At the HSE06 level, SnHgPb2Te3Se in Pm (remark: doubtful: it includes the strain energy of another functional's geometry) shows a Pb2HgSnTe4–Pb2HgSnSe4 mixing energy (P2/m endmembers as reference) of -25.33 meV per atom.